- rhombohedral EuPb3Cl8 in R-3m, no. 166: r2SCAN+rVV10 mass loss as Cl2 in the first decomposition step 20.1 %